r2SCAN on HSE06 geometries gives W on the Hf site in o-HfO2 in Pca2_1 (charge -2, spin 1, about C1 symmetry, nucleus: W with 6 O at 2.09 to 2.32 Å and 1 Hf at 2.88 Å, part of the defect and with the most spin) (remark: transition-metal guests' couplings missed their lab check; this charge is never the stable one; the electron may be partly the host's own; the orbital term is left out, and may be large; the isotropic part lacks core polarization; in a test radical the isotropic part was over 25% off the all-electron value) a dipolar hyperfine constant T(¹⁸³W) (A∥ = A_iso + 2T) of 5.78 MHz.

PBEsol on HSE06 geometries gives Li on Zn's site next to W on In's site in InGaZnO4 in P2/m (Ga and Zn ordered in rows, charge 0, spin 1, on the In site with 6 O at a mean 2.19 Å, about C1 symmetry, nucleus: W with 6 O at 1.98 to 2.13 Å, part of the defect and with the most spin) (remark: transition-metal guests' couplings missed their lab check; sensitive to the k-mesh; rough, as it's sensitive to the k-mesh; the orbital term is left out, and may be large; the isotropic part lacks core polarization) a dipolar hyperfine constant T(¹⁸³W) (A∥ = A_iso + 2T) of 14.9 MHz.

DFT-HSE06 predicts that Al on the Zr site paired with W on the Hf site in HfZrO4 in Pc (polar orthorhombic phase, Hf and Zr in alternate (001) planes, charge +2, spin 1/2, about C1 symmetry, nucleus: W with 7 O at 1.83 to 2.20 Å, part of the defect, 3.27 Å from the atom with the most spin) (remark: transition-metal guests' couplings missed their lab check; the isotropic part lacks core polarization; in a test radical the isotropic part was over 25% off the all-electron value) has a dipolar hyperfine constant T(¹⁸³W) (A∥ = A_iso + 2T) of 0.19 MHz.

DD-PBE0 on HSE06 geometries predicts that interstitial W in zinc-blende GaAs in F-43m (charge +3, spin 3/2, about Td symmetry, nucleus: W with 4 Ga at 2.69 to 2.70 Å and 6 As at 2.80 to 2.81 Å, part of the defect and with the most spin) (remark: transition-metal guests' couplings missed their lab check; the orbital term is left out, and may be large; the isotropic part lacks core polarization) has a dipolar hyperfine constant T(¹⁸³W) (A∥ = A_iso + 2T) of 0.00 MHz.